Simulation summary

Al1 Au3 Mn2 in P4mm, substitutional Ag on the Au site (Ag(Au)) (next to 4 Al, 1 Au and 5 Mn), 1 in 12
functional: DFT-r2SCAN
density of states within about 0.4 eV of the Fermi level: 0.305 states/eV per atom
spin polarisation near the Fermi level: -10.43 %
net spin moment of the cell: 34.67 μB
largest spin moment on one atom: 4.290 μB

hexagonal Laves phase MgIr2, neutral Ir vacancy (V(Ir)) (6-fold site), 36-atom cell
functional: DFT-PBEsol
density of states within about 0.4 eV of the Fermi level: 0.784 states/eV per atom

Hf4 Ti1 Zr3 in Pmn21, substitutional Sc on the Zr site (Sc(Zr)) (site 1 of 2), 1 in 12
functional: r2SCAN-L
density of states within about 0.4 eV of the Fermi level: 1.019 states/eV per atom

Ca2 O7 Ru2 in I41/amd, substitutional S on the O site (S(O)) (next to 4 Ca), 1 in 28
functional: vdW-DF3-opt2
density of states within about 0.4 eV of the Fermi level: 0.578 states/eV per atom

Ge2 Se3 in R-3m, substitutional P on the Se site (P(Se)) (6-fold site), 1 in 21
functional: SCAN
density of states within about 0.4 eV of the Fermi level: 0.386 states/eV per atom

Zr3TaSi4C8 in P1
functional: DFT-r2SCAN
density of states within about 0.4 eV of the Fermi level: 0.183 states/eV per atom
energy of mixing from TaSiC2 and ZrSiC2 in the Cm structure: -8.631 meV/atom

Ge2 In1 Pd7 in Fmmm, substitutional As on the Ge site (As(Ge)), 1 in 6
functional: r2SCAN+SOC
density of states within about 0.4 eV of the Fermi level: 0.318 states/eV per atom

gold
functional: vdW-DF3-opt1
density of states within about 0.4 eV of the Fermi level: 0.290 states/eV per atom

Mg5Pt3 in P-1, neutral Mg vacancy (site 2 of 3), 32-atom cell
functional: SOGGA
density of states within about 0.4 eV of the Fermi level: 0.346 states/eV per atom

chromium gallium carbide MAX phase, substitutional Zr on the Ga site (Zr(Ga)), 1 in 8
functional: WC
density of states within about 0.4 eV of the Fermi level: 0.835 states/eV per atom

Y3Ag2Al7 in R-3m, Zr substituting for Y (20-fold site), 8.33% Zr
functional: MS-PBEl
density of states within about 0.4 eV of the Fermi level: 0.342 states/eV per atom

Au1 Se5 Y6 in C2/m, substitutional P on the Se site (P(Se)) (site 3 of 3), 20% P
functional: HISS+SOC
density of states within about 0.4 eV of the Fermi level: 0.323 states/eV per atom